Task: estimate the transition-state theory on rev-vdW-DF2//r2SCAN+rVV10 result for the reaction [C6H5N]H* + Mo(NMe2)4 → [C6H5N]Mo(NMe2)3* + HNMe2 (Mo(NMe2)4 = tetrakis(dimethylamido)molybdenum) at a full inhibitor layer of aniline (bound by aniline → C6H6N* + ½ H2; 2.7 per nm²), less one molecule per cell, on bare W(110) (1.48 nm² cell, gas at 10 Pa) (remark: not checked against measurements; its electronic state is in doubt; with estimated vibrations).
Answer: log10 of the rate constant of the reaction from the adsorbed state in s⁻¹ (250 °C) -0.9

Q: What does transition-state theory on optB88-vdW//r2SCAN+rVV10 give for the reaction Mo(NMe2)3* + H2 → MoH(NMe2)2* + HNMe2 on disordered RuO2 layer on Ru(0001), with 3.8 OH per nm² (a model of ruthenium's native oxide), carrying the product of O-H* + Mo(NMe2)4 → O-Mo(NMe2)3* + HNMe2 (1.57 nm² cell, gas at 10 Pa) (remark: not checked against measurements; its electronic state is in doubt; one patch of a glass that a learned potential made; the precursor's own reaction is doubtful)?
A: The log10 of the net rate per site in s⁻¹, ignoring competing reactions (150 °C) is -20.9, the log10 of the net rate per site in s⁻¹, ignoring competing reactions (250 °C) is -16.4, the log10 of the net rate per site in s⁻¹, ignoring competing reactions (350 °C) is -13.3 and the log10 of the net rate per site in s⁻¹, ignoring competing reactions (450 °C) is -11.1.

Q: What does rev-vdW-DF2//r2SCAN+rVV10 give for the reaction Mo(NtBu)2(NMe2)* + H2 → MoH(NtBu)(NHtBu)(NMe2)* on amorphous HfO$_2$ (6.7 OH per nm²) with Mo(NtBu)2(NMe2)2 chemisorbed at a surface O-H site as O-Mo(NtBu)2(NMe2)* after loss of one dimethylamine molecule (2.39 nm² cell) (remark: not checked against measurements; one patch of a glass that a learned potential made; other bonds change too; the reference surface relaxed to a lower form)?
A: The activation barrier (from the adsorbed state) is 1.30 eV, the transition-state energy (relative to the separated reactants) is 1.22 eV and the reaction energy (from the separated reactants to the adsorbed products) is 0.05 eV.

Q: What does transition-state theory on optB88-vdW//r2SCAN+rVV10 give for the reaction C8H10N* + H2 → PhNMe2 + H* at a full inhibitor layer of N,N-dimethylaniline (bound by PhNMe2 → C8H10N* + ½ H2; 2.0 per nm²) on bare Mo(110) (1.54 nm² cell, gas at 10 Pa) (remark: r2SCAN+rVV10 missed its lab check on layers' densities and losses)?
A: The Arrhenius activation energy of the reaction from the adsorbed state (250 °C) is 0.60 eV, the log10 of the rate constant of the reaction from the adsorbed state in s⁻¹ (250 °C) is 4.0, the log10 of the reverse rate constant in s⁻¹ (250 °C) is 4.6, the Arrhenius activation energy of desorption of the gaseous product (250 °C) is 2.36 eV, the log10 of the rate constant of desorption of the gaseous product in s⁻¹ (250 °C) is -2.5 and the log10 of the reaction probability per collision (250 °C) is -15.4.

Q: What does rev-vdW-DF2//r2SCAN+rVV10 give for the reaction Ru(PhEt)* + H2 → RuH(PhEt·H)* on AlN(0001), with NH2 on three in four of the top Al atoms and NH3 on the rest, carrying the product of Ru(PhEt)(Et-chd) → Ru(PhEt)* + Et-chd (1.00 nm² cell) (remark: not checked against measurements; a structure isn't fully relaxed; the path runs on past a lower product; the polar slab has an unscreened field; the precursor's own reaction is doubtful)?
A: The reaction energy (from the separated reactants to the adsorbed products) is -0.24 eV.

Task: estimate the transition-state theory on rev-vdW-DF2//r2SCAN+rVV10 result for the reaction Ru(EtCp)* + H2 → RuH* + EtCpH on β-Si3N4(0001) with 6.0 OH and 6.0 NH per nm², carrying the product of O-H* + Ru(EtCp)(NC4H4) → O-Ru(EtCp)* + pyrrole (1.50 nm² cell, gas at 10 Pa) (remark: not checked against measurements; a spin crossing wasn't calculated; other bonds change too; the saddle may be that of another motion; the slab has a lower form; with estimated vibrations).
Answer: log10 of the net rate per site in s⁻¹, ignoring competing reactions (150 °C) -39.5, log10 of the net rate per site in s⁻¹, ignoring competing reactions (250 °C) -31.5, log10 of the net rate per site in s⁻¹, ignoring competing reactions (350 °C) -26.0 and log10 of the net rate per site in s⁻¹, ignoring competing reactions (450 °C) -22.0

Q: What does transition-state theory on optB88-vdW//r2SCAN+rVV10 give for tricarbonyl(trimethylenemethane)ruthenium adsorbed on a full inhibitor layer of aniline (bound by aniline + OH* → C6H6N* + H2O; 3.3 per nm²) on La$_2$O$_3$(0001) (hexagonal, hydroxylated, 10.0 OH/nm²) (1.20 nm² cell) (remark: not checked against measurements; the slab has a lower form; the surface has many forms, and lower ones may exist; with estimated vibrations)?
A: The Arrhenius activation energy of molecular desorption (250 °C) is 0.81 eV, the log10 of the rate constant of molecular desorption in s⁻¹ (150 °C) is 7.9, the log10 of the rate constant of molecular desorption in s⁻¹ (250 °C) is 9.8 and the log10 of the rate constant of molecular desorption in s⁻¹ (350 °C) is 11.0.

Q: What does transition-state theory on optB88-vdW//r2SCAN+rVV10 (no better than guessing on published processes) give for the initial uptake of bis(cyclopentadienyl)ruthenium with no inhibitor on Mo(110) with 0.5 ML O in threefold hollows (2×1) versus amorphous SiO$_2$ with 4.1 OH per nm² (precursor at 10 Pa) (remark: r2SCAN+rVV10 missed its lab check on sticking probabilities; first steps on ideal surfaces, not a film's selectivity; one patch of a glass that a learned potential made; the limits are for a further step that takes 1 s or no time; the slab has a lower form; this approach missed its lab check on selectivity; uptake on O-covered Mo may be too high)?
A: The lower limit of log10 of the uptake rate on O-covered Mo over that on SiO2 (150 °C) is 10.5, the lower limit of log10 of the uptake rate on O-covered Mo over that on SiO2 (250 °C) is 7.7, the lower limit of log10 of the uptake rate on O-covered Mo over that on SiO2 (350 °C) is 5.8, the upper limit of log10 of the uptake rate on O-covered Mo over that on SiO2 (150 °C) is 12.2, the upper limit of log10 of the uptake rate on O-covered Mo over that on SiO2 (250 °C) is 9.0 and the upper limit of log10 of the uptake rate on O-covered Mo over that on SiO2 (350 °C) is 6.9.